First-principles data

[HSE06] Cu2GaBS4 [I-4]: theoretical Eg (direct) = 3.10 eV, theoretical band gap with SOC = 3.10 eV, ρ_calc = 4.23 g cm⁻³, decomposition energy (negative if stable) = 9 meV/atom
[r2SCAN] Sr3Si2As4 [C2/c]: ρ_calc = 4.21 g cm⁻³, decomposition energy (negative if stable) = -55 meV/atom, cohesive energy (E_coh) = 3.91 eV/atom
[PBEsol, with HSE06's band energies] MoSe2 [R3m]: p-type Seebeck coefficient magnitude predicted by that model for 10¹⁸ carriers/cm³ = 420 μV/K, m*_DOS,h (HSE06 bands) = 0.78 m_0, product of the hole mobility and the 3/2 power of the relative DOS effective mass = 160 cm² V⁻¹ s⁻¹, μh ⊥ c (tetragonal, trigonal or hexagonal) = 290 cm² V⁻¹ s⁻¹
[r2SCAN] ordered MgTe0.75S0.25 [P-43m]: electronic dielectric permittivity εel (r2SCAN meta-GGA) = 4.76